## Mg<sub>4</sub>GaPb [P4/mmm]
DFT-PBEsol results
density of states within about 0.4 eV of the Fermi level: 0.341 states/eV per atom
shear modulus (Hill average): 24.08 GPa
Young's modulus (Hill average): 60.51 GPa
elastic constant C11: 73.93 GPa
elastic constant C12: 20.89 GPa
elastic constant C13: 27.96 GPa

## VCr<sub>2</sub> [Cmcm]
OFR2 results
remark: doubtful: it includes the strain energy of another functional's geometry
formation energy: -0.1 eV per atom

## SnSi<sub>3</sub>Ge<sub>4</sub> [Fmm2], indium at the tin position (In<sub>Sn</sub>), 1-in-4 replacement
MS1 results
remark: doubtful: it includes the strain energy of another functional's geometry
substitution energy: 0.7 eV

## L12 ScRh<sub>3</sub>, (111) surface plane, film thickness 6.7 Å
r2SCAN+SOC results
density of states within about 0.2 eV of the Fermi level: 1.120 states/eV per atom

## NiPd<sub>3</sub>Au<sub>3</sub>In<sub>2</sub> [Cm]
DFT-PBEsol results
bulk modulus: 165 GPa

## AuCu<sub>5</sub> [Cmmm]
rMS-RPBEl results
density of states within about 0.2 eV of the Fermi level: 0.296 states/eV per atom

## CdZnS<sub>2</sub>, thin film exposing the (110) face, ~10 Å slab cut parallel to {21-30} of the hexagonal parent structure, with Se occupying the outermost S sites
DFT-PBEsol results
ionization potential: 5.7 eV

## BaRuO3 [P63mc], F substituting for O, 5.56% F
DFT-HSE06 results
remark: doubtful: the cell isn't fully relaxed
density of states within about 0.4 eV of the Fermi level: 0.188 states/eV per atom

## Cs<sub>3</sub>RbCd<sub>2</sub>Pb<sub>2</sub> [Pm], neutral lead vacancy defect (v<sub>Pb</sub>) (site 2 of 2), 32-atom cell, chemical potentials of the pure elements
r2SCAN+rVV10 results
remark: doubtful
formation energy: 1.9 eV

## In<sub>4</sub>GaAs<sub>2</sub>N<sub>3</sub> [C2/m]
PET-MAD-S 1.6 (machine-learned potential) results
remark: doubtful: the cell and its end members may not have kept one structure
energy of mixing from In4GaN5 and In4GaAs5 in the I4/m structure: 209.6 meV/atom

## KO2Cl [Cmcm], P substituting for O, 6.25% P
DFT-PBEsol results
net spin moment of the cell: 1 μB
largest spin moment on one atom: 0.269 μB

## TaWMoSe<sub>6</sub> [Cm]
DFT (LDA) results
density of states within about 0.2 eV of the Fermi level: 0.393 states/eV per atom

## KYIn2I6 [R3], Br substituting for I (2-fold site), 1 in 18
DFT-HSE06 results
lattice constant a: 8.604 Å
lattice constant c: 22.27 Å
mean distance from the doped site to its nearest neighbour: 2.752 Å
change in volume per atom: -0.917 %

## Zn4SeTe3 [Pmm2], neutral Te vacancy (site 2 of 2), 32-atom cell, from the pure elements
r2SCAN+D3(BJ)+SOC results
remark: doubtful: it includes the strain energy of another functional's geometry
formation energy: 3.6 eV

## FeCo<sub>5</sub>B<sub>2</sub> [P2<sub>1</sub>]
PET-OMat-S (machine-learned potential) results
transverse speed of sound in a polycrystal: 3.353 km/s
elastic Debye temperature: 528.7 K

## In<sub>2</sub>Al<sub>2</sub>As<sub>2</sub>PSb [Cm]
r2SCAN+SOC results
energy of mixing from In2Al2P3Sb and In2Al2As3Sb in the Cm structure: 1.453 meV/atom

## LuSbI<sub>6</sub> [C2], two-dimensional crystal, 3L
HSE06+D3 results
cleavage energy: 0.1 J/m²

## Fe5Si3 [Im-3m]
DFT-PBEsol results
density of states within about 0.4 eV of the Fermi level: 0.622 states/eV per atom
spin polarisation near the Fermi level: 26.52 %
largest spin moment on one atom: 2.421 μB
experiment: Fe5Si3 (D8_8 (Mn5Si3 type), P63/mcm): ordered moment = 1.55 μB (for Fe, 0 K, 6g site)

## WMo<sub>3</sub>Ru<sub>12</sub> [P-6m2], neutral molybdenum on the ruthenium site (Mo<sub>Ru</sub>) (next to 3 Mo, 8 Ru and 1 W), 48-atom cell, chemical potentials of the pure elements
PET-OMat-S (machine-learned potential) results
formation energy: 0.5 eV

## Ti3Se4 [P63/m], C substituting for Se (6-fold site), 1 in 16
DFT-r2SCAN results
lattice constant a: 9.797 Å
lattice constant c: 3.547 Å
mean distance from the doped site to its 6 nearest neighbours: 2.274 Å
change in volume per atom: -2.842 %

## Ta<sub>2</sub>WMo [Fm-3m], manganese at the molybdenum position (Mn<sub>Mo</sub>), 1-in-8 replacement
DFT-r2SCAN results
lattice constant a: 6.424 Å
mean distance from the doped site to its 8 nearest neighbours: 2.748 Å
change in volume per atom: -0.836 %

## Ca<sub>2</sub>Zn<sub>3</sub>GaGe<sub>4</sub> [C222], cadmium at the zinc position (Cd<sub>Zn</sub>) (4-fold site), 1-in-9 replacement
r2SCAN+SOC results
remark: doubtful: it includes the strain energy of another functional's geometry
substitution energy: 0.3 eV

## Cs<sub>2</sub>Au<sub>2</sub>SnS<sub>4</sub> [Fddd], neutral sulfur vacancy defect (v<sub>S</sub>), 36-atom cell, chemical potentials of the pure elements
DFT-PBEsol results
remark: doubtful: it relaxed to a cell whose proportions differ from the given one's by over 8%
formation energy: 1.4 eV

## Mg<sub>4</sub>Y<sub>3</sub>Cu<sub>2</sub>, thin film exposing the (001) face, film thickness ~8 Å, plane indexed on the ordered lattice, Lu replacing the outermost Y atoms
DFT-r2SCAN results
work function: 3.3 eV